First-principles data

## MgVI₄ (R3̄m)
rVV10 results
remark: doubtful
conduction-band effective mass: 1.62 mₑ

## TiSnS₄ (I4̄)
mBEEF results
conduction-band effective mass: 0.71 mₑ

## Ti₂Pt₂TlSb (I4̄2d)
DFT (r2SCAN) results
remark: doubtful
conduction-band effective mass: 1.20 mₑ

## LiAgSe (Cmme)
DFT (r2SCAN) results
remark: doubtful
conduction-band effective mass: 0.32 mₑ

## Na2Li2BaP2 (R-3m)
DFT (r2SCAN) results
conduction-band effective mass: 0.42 mₑ

## Li₂CaMgBrCl₅ (P1)
optB88-vdW results
conduction-band effective mass: 0.42 mₑ

## FrMnBr₃ (P6₃/mmc)
r2SCAN+rVV10 results
remark: not the ground state
conduction-band effective mass: 1.38 mₑ

## strontium nitride fluoride (Sr₂NF) (R3̄m)
DFT-PBEsol results
conduction-band effective mass: 0.33 mₑ

## ordered Sr₀.₇₅Ba₀.₂₅S (Pm3̄m)
rev-vdW-DF2 results
conduction-band effective mass: 0.43 mₑ

## RbGaSbH (P3m1)
DFT-PBEsol results
conduction-band effective mass: 0.06 mₑ

## Ba₂CdTeO₆ (R3̄)
r2SCAN+D3(BJ)-ATM results
conduction-band effective mass: 0.28 mₑ

## SrCaSn2S4 (P2/m)
DFT (r2SCAN) results
conduction-band effective mass: 0.29 mₑ

## hafnium germanate (HfGeO₄) (Cmmm)
rMS-RPBEl results
conduction-band effective mass: 0.33 mₑ

## InAl₂P₂Sb (I4̄m2)
DFT (r2SCAN) results
conduction-band effective mass: 0.38 mₑ

## KICl2 (P63/mmc)
DFT-PBEsol results
conduction-band effective mass: 0.85 mₑ

## Sn₂Pb₂SSe₂Te (Pmm2)
TASK results
conduction-band effective mass: 0.17 mₑ

## NaLi₃B₂F₁₀ (C2/m)
DFT-PBEsol results
conduction-band effective mass: 0.69 mₑ

## Sc3In2YN6 (P-3m1)
DFT (r2SCAN) results
conduction-band effective mass: 0.53 mₑ

## Na₂PdS₂ (Cmc2₁)
HSEsol results
conduction-band effective mass: 0.63 mₑ

## Al₅AgSe₈ (F4̄3m)
DFT-PBEsol results
conduction-band effective mass: 0.10 mₑ

## Ba2CaZnC4O12 (Pm)
DFT (r2SCAN) results
conduction-band effective mass: 1.02 mₑ

## MgCuP (P6₃mc)
DFT-PBEsol results
conduction-band effective mass: 0.34 mₑ

## Mg₅OSe₄ (I4̄m2)
optB86b-vdW results
conduction-band effective mass: 0.20 mₑ

## Ba₂CaB₂SeS₅ (Cm)
DFT-PBEsol results
conduction-band effective mass: 0.86 mₑ

## GaAl₂P₂Sb (I4̄m2)
MS2 results
conduction-band effective mass: 0.35 mₑ

## Li₁₂BiSb₃ (Pm3̄m)
DFT (r2SCAN) results
conduction-band effective mass: 0.32 mₑ

## RhSc₃S₆ (R3̄)
hybrid DFT (HSE06) results
conduction-band effective mass: 0.86 mₑ

## Cs₂SiClBr₅ (I4mm)
DFT-PBEsol results
conduction-band effective mass: 0.47 mₑ

## MgLa₂HfO₆ (R3̄)
LDA+U results
conduction-band effective mass: 2.27 mₑ

## Mg₆CdO₇ (I4/mmm)
DFT (r2SCAN) results
conduction-band effective mass: 0.46 mₑ

## Mg3HgZn4Se8 (P3m1)
hybrid DFT (HSE06) results
conduction-band effective mass: 0.15 mₑ

## BaMgSe2 (R3m)
DFT (r2SCAN) results
conduction-band effective mass: 0.72 mₑ